DFT results

r²SCAN gives Pt<sub>2</sub>Au<sub>2</sub>IrO<sub>5</sub> in Pm (remark: the magnetic order is undecided) a magnetic moment per atom of 0.01 μB/atom. r²SCAN predicts that Ta<sub>2</sub>MnB<sub>4</sub> in Immm has a magnetic moment per atom of 0.00 μB/atom. r²SCAN predicts that YNbF6 in Pm has a calculated minimum direct band gap of 1.09 eV. GW (G0W0@r²SCAN) predicts that RbTlI<sub>2</sub>Br<sub>2</sub> in Pnna (start: r²SCAN) has a calculated band gap of 3.85 eV. r²SCAN gives Zr<sub>2</sub>WN<sub>4</sub> in Cmmm (remark: the magnetic order is undecided) a largest site-resolved magnetic moment of 0.12 μB, a saturation magnetization of 0.04 T and a spin polarization ratio at the Fermi energy (absolute value) of 11 %. GGA-PBEsol predicts that the (112) surface of Zr2Ir3Pt3 in Pmmm has a surface energy per unit area of 2.48 J m-2. r²SCAN gives the (001) face of Sm<sub>16</sub>AsS<sub>15</sub> in P4/mmm a surface energy per unit area of 0.70 J m-2. r²SCAN+rVV10 predicts that Pd<sub>2</sub>PtHg<sub>5</sub>Te in P-4m2 has a bulk modulus B<sub>0</sub> of 94 GPa. r²SCAN gives ZrMn<sub>3</sub>Rh<sub>4</sub>Ga<sub>2</sub> in R-3m a magnetic moment per atom of 0.54 μB/atom. r²SCAN gives SrMgFe<sub>2</sub> in I4/mmm a formation energy per atom of 0.19 eV/atom. r²SCAN gives Co<sub>2</sub>MnO<sub>5</sub>(OH) in Cm (remark: the magnetic order is undecided) a magnetic moment per atom of 0.20 μB/atom. r²SCAN gives Na3Mn2P3 in Pmma a mass per unit volume of 2.93 g/cm^3, a decomposition energy ΔE<sub>d</sub> (compound minus competing phases) of 141 meV per atom and an atomisation energy per atom of 3.00 eV/atom. r²SCAN+rVV10 gives bromine(V) oxide (Br<sub>2</sub>O<sub>5</sub>) in P2<sub>1</sub>/c a magnetic moment per atom of 0.00 μB/atom. r²SCAN gives CsBiMoSe<sub>5</sub> in P1 a mass per unit volume of 5.22 g/cm^3, a decomposition energy ΔE<sub>d</sub> (compound minus competing phases) of 88 meV per atom and an atomisation energy per atom of 3.32 eV/atom. r²SCAN predicts that Ni<sub>8</sub>ZnSi<sub>2</sub> in Immm has a mass per unit volume of 8.13 g/cm^3, a decomposition energy ΔE<sub>d</sub> (compound minus competing phases) of 48 meV per atom, an atomisation energy per atom of 4.68 eV/atom and a N(E<sub>F</sub>) of 0.55 per eV per atom. r²SCAN+rVV10 predicts that ScAs<sub>3</sub>S<sub>6</sub> in R-3m has a magnetic moment per atom of 0.00 μB/atom.